VNbCN(11-20) [P3m1], 7.3-Å-thick slab; PET-OMat-S (machine-learned potential); surface energy 2.55 J m-2
AuAl(010) [P2_1/m], 8.7-Å-thick slab; GGA-PBEsol (remark: doubtful: it includes the strain energy of another functional's geometry); surface energy 1.21 J m-2
NaCl-type SrS(001), 17.7-Å-thick slab; LDA; surface energy 0.51 J m-2
TiMo2Si6(001) [C222], 19.5-Å-thick slab; PET-OMat-S (machine-learned potential); surface energy 1.81 J m-2
Na2PtC2(11-20) [P-3m1], 6.8-Å-thick slab; SCAN (remark: doubtful: it includes the strain energy of another functional's geometry); surface energy 0.53 J m-2
Ta2WMo2 [Fmmm], (010) surface, 6.8 Å film; EAM (force field); surface energy 2.19 J m-2
Ta2WCN2 [Amm2], (010) surface, 8.8 Å film; GGA-PBEsol; surface energy 3.58 J m-2
CdSnPSb [R3m], (11-20) surface, 6.6 Å film; GGA-PBE; surface energy 0.46 J m-2
α-quartz SiO2(0001) [P3_221], 9.1-Å-thick slab; PET-OMat-S (machine-learned potential); surface energy 2.24 J m-2; vs observed: SiO2 (quartz, P3121): mean surface energy = 0.78 J/m² (powder)
GaAlO3 [Cc], (010) surface, 8.4 Å film; r²SCAN+rVV10 (remark: doubtful: it includes the strain energy of another functional's geometry); surface energy 1.30 J m-2
L11 CoPt(11-20) [R-3m], 6.7-Å-thick slab; LDA (remark: doubtful: it includes the strain energy of another functional's geometry); surface energy 2.84 J m-2
α-GaN(10-10), 5.5-Å-thick slab; Stillinger-Weber (force field); surface energy 2.09 J m-2